Sb4SiSe8 (space group F-43m, #216) was studied in a photovoltaic cell's simulation (drift-diffusion, with HSE06's gap and AMSET on r2SCAN's bands), where its monochromatic cell efficiency η at 450 nm equals 15.1 %, its PV cell fill factor under monochromatic laser light at 450 nm equals 75 %, its short-circuit current density Jsc normalized to laser irradiance at 450 nm equals 362 mA/W and its open-circuit photovoltage under laser excitation at 450 nm equals 0.56 V.
Within a photovoltaic cell's simulation (drift-diffusion, with HSE06's gap and AMSET on r2SCAN's bands), HgCd4S5 (space group R3m) is found to have a monochromatic cell efficiency η at 450 nm of 33.1 %, a PV cell fill factor under monochromatic laser light at 450 nm of 84 %, a short-circuit current density Jsc normalized to laser irradiance at 450 nm of 340 mA/W and an open-circuit photovoltage under laser excitation at 450 nm of 1.16 V.
Within a photovoltaic cell's simulation (drift-diffusion, with HSE06's gap and AMSET on r2SCAN's bands), chalcopyrite magnesium silicon arsenide (space group I-42d, #122) is found to have a monochromatic cell efficiency η at 450 nm of 38.08 %, a PV cell fill factor under monochromatic laser light at 450 nm of 85 %, a short-circuit current density Jsc normalized to laser irradiance at 450 nm of 352 mA/W and an open-circuit photovoltage under laser excitation at 450 nm of 1.28 V.
Within a photovoltaic cell's simulation (drift-diffusion, with HSE06's gap and AMSET on r2SCAN's bands), CuGa2AsS2 (space group I-4m2, #119) is found to have a monochromatic cell efficiency η at 450 nm of 23.3 %, a PV cell fill factor under monochromatic laser light at 450 nm of 81 %, a short-circuit current density Jsc normalized to laser irradiance at 450 nm of 354 mA/W and an open-circuit photovoltage under laser excitation at 450 nm of 0.81 V.